Task: estimate the r2SCAN+rVV10 result for hexafluoroacetylacetone (enol) adsorbed on hydroxylated monoclinic HfO2(-111), with 2.3 terminal OH and 2.3 bridging OH per nm² (molecularly adsorbed at 0.76 per nm²) (remark: at best metastable, as a reacted form is lower in r2SCAN+rVV10; a bond of the surface opens).
Answer: largest C-F bond length change, adsorbed minus free molecule 0.055 Å